Simulation summary

Within HSE06 hybrid DFT, ordered Cd0.25Zn0.75Se (space group No. 160) (under biaxial strain of +2.4% in the (11-20) plane, other dimensions fixed) is found to have an average nearest-neighbor distance of 2.529 Å, a shortest Cd nearest-neighbour distance of 2.634 Å and a d_max from Cd to its first coordination shell of 2.702 Å. GaNbO4 (space group P2/c) was studied in WC, where its theoretical lowest direct band-gap energy E_dir equals 3.120 eV.